Computed values

Compound & Theory & Result \\
\hline
K(111) (Im$\bar{3}$m) on BN(0001) (P6$_3$/mmc) & r²SCAN+rVV10 & d$_{min}$ (film–substrate) 3.40 angstrom; interface dipole potential 0.665 eV \\
Ca$_3$VN$_3$(010) (Cmcm) on Si(111) (Fd$\bar{3}$m) & r²SCAN+rVV10 & d$_{min}$ (film–substrate) 1.77 angstrom \\
Hf(0001) (P6$_3$/mmc) on GaSe(0001) (P$\bar{6}$m2) & r²SCAN+rVV10 & d$_{min}$ (film–substrate) 2.57 angstrom; interface dipole potential -0.497 eV \\
PdTe(10$\bar{1}$0) (P6$_3$/mmc) on GeSe(100) (Pnma) & r²SCAN+rVV10 & d$_{min}$ (film–substrate) 3.08 angstrom; interface dipole potential 0.291 eV \\
Ti$_5$Te$_4$(100) (I4/m) on CaCO$_3$(10$\bar{1}$1) (R$\bar{3}$c) & r²SCAN+rVV10 & d$_{min}$ (film–substrate) 2.12 angstrom; interface dipole potential 1.10 eV \\
Hf$_5$Al$_3$N(10$\bar{1}$0) (P6$_3$/mcm) on P(010) (Cmce) & r²SCAN+rVV10 & d$_{min}$ (film–substrate) 2.32 angstrom; interface dipole potential 0.159 eV \\
YH$_2$(110) (Fm$\bar{3}$m) on HfSiO$_4$(101) (I4$_1$/amd) & r²SCAN+rVV10 & d$_{min}$ (film–substrate) 1.94 angstrom; interface dipole potential -0.545 eV \\
Cu(100) (Fm$\bar{3}$m) on BaSrTi$_2$O$_6$(110) (I4mm) [perovskite (100)] & r²SCAN+rVV10 & d$_{min}$ (film–substrate) 2.03 angstrom; interface dipole potential 0.426 eV \\